amorphous Si3N4 with 4.3 NH2 and 4.3 NH per nm², reaction N-H* + Ru(tmm)(CO)3 → N-Ru(CO)3(tmm·H)* (Ru(tmm)(CO)3 = tricarbonyl(trimethylenemethane)ruthenium) at a full inhibitor layer of CF3COOH (bound by CF3COOH + NH2* → C2O2F3* + NH3; 3.4 per nm²), less one molecule per cell,, 1.16 nm² cell; ωB97M-V//r²SCAN+rVV10 (remark: not checked against measurements; from a constrained structure, not a true saddle; its edge-sharing tetrahedra may be unusually reactive; one patch of a glass that a learned potential made; the slab has a lower form; the true top may be higher); energy of the transition state with respect to the separated reactants 0.45 eV; E_TS − E_IS, with the adsorbed state as initial state (IS) 1.24 eV; E_TS(inhibited) − E_TS(uninhibited), each at its best site -0.10 eV
OH-terminated amorphous HfO₂ (6.7 OH nm⁻²), reaction [C5H7O2]* + HfI4 → I* + [C5H7O2]HfI3* at a full inhibitor layer of acetylacetone (enol) (bound by Hacac + OH* → C5H7O2* + H2O; 3.3 per nm²), less one molecule per cell,, 1.19 nm² cell; r²SCAN+rVV10 (remark: not checked against measurements; from a constrained structure, not a true saddle; one patch of a glass that a learned potential made; the constraint may raise the top); energy of the transition state with respect to the separated reactants 0.71 eV; E_TS − E_IS, with the adsorbed state as initial state (IS) 2.09 eV
OH-terminated amorphous SiO₂ (4.1 OH nm⁻²), reaction O-H* + HfCl4 → O-HfCl3* + HCl at a full inhibitor layer of tris(dimethylamino)(methyl)silane (bound by SiMe(NMe2)3 + H* → SiC5H15N2* + C2H7N; 1.4 per nm²), less one molecule per cell,, 1.45 nm² cell; r²SCAN+rVV10 (remark: not checked against measurements; one patch of a glass that a learned potential made; the slab has a lower form); energy of the transition state with respect to the separated reactants -0.88 eV; E_TS − E_IS, with the adsorbed state as initial state (IS) 0.60 eV; E_TS(inhibited) − E_TS(uninhibited), each at its best site -0.15 eV; reaction energy to the adsorbed products, relative to the separated reactants -1.19 eV; reaction energy between isolated reactants and isolated products -0.68 eV
OH-terminated amorphous Al₂O₃ (7.2 OH nm⁻²), reaction [C6H5N]H* + Hf(NMe2)4 → [C6H5N]Hf(NMe2)3* + HNMe2 (Hf(NMe2)4 = tetrakis(dimethylamido)hafnium) at a full inhibitor layer of aniline (bound by aniline + OH* → C6H6N* + H2O; 4.5 per nm²), less one molecule per cell,, 1.11 nm² cell; HSE06-D3(BJ)//r²SCAN+rVV10 (remark: not checked against measurements; one patch of a glass that a learned potential made; the slab has a lower form); energy of the transition state with respect to the separated reactants 1.09 eV; E_TS − E_IS, with the adsorbed state as initial state (IS) 1.93 eV; reaction energy to the adsorbed products, relative to the separated reactants 0.70 eV; reaction energy between isolated reactants and isolated products 0.44 eV
bare tungsten(110), reaction [C5H4N]* + Ru(tmm)(CO)3 → [C5H4N]Ru(tmm)(CO)2* + CO (Ru(tmm)(CO)3 = tricarbonyl(trimethylenemethane)ruthenium) at a full inhibitor layer of pyridine (bound by pyridine → C5H4N* + ½ H2; 4.7 per nm²), less one molecule per cell,, 1.48 nm² cell; r²SCAN+rVV10 (remark: not checked against measurements; a structure isn't fully relaxed; from a constrained structure, not a true saddle; the true top may be higher); energy of the transition state with respect to the separated reactants 0.43 eV; E_TS − E_IS, with the adsorbed state as initial state (IS) 1.28 eV
bare Ru(0001), reaction Ta(NMe2)5 → C10H29N5Ta* + H* (by C-H scission; Ta(NMe2)5 = pentakis(dimethylamido)tantalum) at a full inhibitor layer of aniline (bound by aniline → C6H6N* + ½ H2; 1.9 per nm²), less one molecule per cell,, 1.57 nm² cell; optB88-vdW//r²SCAN+rVV10 (remark: not checked against measurements); energy of the transition state with respect to the separated reactants -0.79 eV; E_TS − E_IS, with the adsorbed state as initial state (IS) 0.58 eV; E_TS(inhibited) − E_TS(uninhibited), each at its best site 0.52 eV; reaction energy to the adsorbed products, relative to the separated reactants -1.51 eV
bare Mo(110), reaction Mo(C6H6)2 → C12H11Mo* + H* (by C-H scission) at a full inhibitor layer of (dimethylamino)trimethylsilane (bound by SiMe3(NMe2) → SiC5H14N* + ½ H2; 2.0 per nm²), 1.54 nm² cell; r²SCAN+rVV10 (remark: not checked against measurements; a structure isn't fully relaxed; an unconfirmed saddle; the inhibitors move aside, over an unknown barrier); energy of the transition state with respect to the separated reactants 0.38 eV; E_TS(inhibited) − E_TS(uninhibited), each at its best site 3.73 eV
bare TiN(100) surface, reaction [C6H6N]* + Ru(dmbd)(CO)3 → [C6H6N]Ru(dmbd)(CO)2* + CO (Ru(dmbd)(CO)3 = tricarbonyl(2,3-dimethylbutadiene)ruthenium) at a full inhibitor layer of aniline (bound by aniline → C6H6N* + ½ H2; 4.5 per nm²), 1.78 nm² cell; rev-vdW-DF2//r²SCAN+rVV10 (remark: not checked against measurements; from a constrained structure, not a true saddle); energy of the transition state with respect to the separated reactants 4.72 eV
bare copper(111), reaction Ru(EtCp)2 → C14H17Ru* + H* (by C-H scission; Ru(EtCp)2 = bis(ethylcyclopentadienyl)ruthenium) at a full inhibitor layer of hexanethiol (bound by HexSH → C6H13S* + ½ H2; 6.1 per nm²), less one molecule per cell,, 1.48 nm² cell; optB88-vdW//r²SCAN+rVV10 (remark: not checked against measurements; a higher saddle may lie on the way; an unconfirmed saddle; the inhibitors move aside, over an unknown barrier); energy of the transition state with respect to the separated reactants 2.30 eV; E_TS − E_IS, with the adsorbed state as initial state (IS) 3.16 eV; E_TS(inhibited) − E_TS(uninhibited), each at its best site 2.13 eV
amorphous SiC:H with a hydrogen content of 42 at.% (simulation cell Si₄₀C₄₄H₆₀), reaction Si-CH3 + H2 → Si-H + CH4 of one molecule with one Si-CH3 bond, mean over 3 typical bonds; r²SCAN+rVV10 (remark: barely checked against measurements; the glass is a bond-switching model; probably about 0.2 eV too low, to judge by coupled cluster on molecules); energy of the activated complex relative to the free gas and the bare glass 2.92 eV; reaction barrier measured from the molecule's most stable state beside the bond 2.83 eV
hydroxylated monoclinic ZrO2(-111), with 4.5 bridging OH per nm², carrying the product of O-H* + Ru(tmm)(CO)3 → O-Ru(CO)3(tmm·H)*, reaction Ru(CO)3(tmm·H)* + H2 → RuH(CO)3(tmm·H)* + H* (with that H on an atom that held the fragment), 1.33 nm² cell; HSE06-D3(BJ)//r²SCAN+rVV10 (remark: not checked against measurements; the reference surface relaxed to a lower form; the surface rearranged as it relaxed); energy of the transition state with respect to the separated reactants 1.06 eV; reaction energy to the adsorbed products, relative to the separated reactants -0.62 eV